Computed values

| Formula | Case | Theory | Remark | Result |
|---|---|---|---|---|
| fluorinated β-Ga2O3(010) with 11.6×10¹⁴ F/cm² | ligand transfer F* + SiCl2(CH3)2 → Cl* + SiFCl(CH3)2, which hands Cl to a top Ga atom (originally bonded to 3 F and 2 O), 1.37 nm² supercell | rev-vdW-DF2//r²SCAN+rVV10 | not checked against measurements; the surface is metastable, as it has a lower form | relative energy of the most stable bound configuration found, referenced to the separated reactants -1.63 eV |
| InF3(01-12) | ligand transfer F* + AlCl3 → Cl* + AlFCl2, which hands Cl to a top In atom (originally bonded to 6 F), 1.17 nm² cell | r²SCAN+rVV10 | not checked against measurements | relative energy of the most stable bound configuration found, referenced to the separated reactants -3.22 eV; reaction energy from the strongest-bound state located to the separated products 2.67 eV |
| GaN(0001) with 3 F per 4 outermost Ga atoms | ligand transfer F* + Hacac → acac* + HF, which hands acac to a top Ga atom (originally bonded to 3 N and 3 F), 1.40 nm² supercell | ωB97M-V//r²SCAN+rVV10 | not checked against measurements; the polar slab has an unscreened field | relative energy of the most stable bound configuration found, referenced to the separated reactants -3.14 eV |
| LaF3(0001) | ligand transfer F* + MoO2Cl2 → Cl* + MoO2FCl, which hands Cl to a top La atom (originally bonded to 9 F), 1.33 nm² supercell | r²SCAN+rVV10 | not checked against measurements | relative energy of the most stable bound configuration found, referenced to the separated reactants -1.57 eV |
| fluorinated bixbyite In2O3(111), F areal density 3.4 × 10¹⁴ cm⁻² | ligand transfer F* + GaCl3 → Cl* + GaFCl2, which hands Cl to a top In atom (originally bonded to 3 O and 3 F), 1.78 nm² supercell | HSE06-D3(BJ)//r²SCAN+rVV10 | not checked against measurements | relative energy of the most stable bound configuration found, referenced to the separated reactants -2.68 eV; reaction energy from the strongest-bound state located to the separated products 2.53 eV |
| non-crystalline HfOF2 | ligand transfer F* + Sn(acac)2 → acac* + SnF(acac), which hands acac to a top Hf atom (originally bonded to 6 F), 1.39 nm² supercell | RPBE//r²SCAN+rVV10 | not checked against measurements; one site of one small amorphous model | relative energy of the most stable bound configuration found, referenced to the separated reactants -0.92 eV; reaction energy from the strongest-bound state located to the separated products 0.45 eV |
| MgF2(110) | ligand transfer F* + BCl3 → Cl* + BFCl2, which hands Cl to a top Mg atom (originally bonded to 5 F), 1.58 nm² cell | RPBE//r²SCAN+rVV10 | not checked against measurements | relative energy of the most stable bound configuration found, referenced to the separated reactants 0.03 eV |
| CaF2(111) | ligand transfer F* + HCl → Cl* + HF, which hands Cl to a top Ca atom (originally bonded to 7 F), 1.52 nm² supercell | r²SCAN+rVV10 | not checked against measurements | relative energy of the most stable bound configuration found, referenced to the separated reactants -0.92 eV; reaction energy from the strongest-bound state located to the separated products 0.74 eV |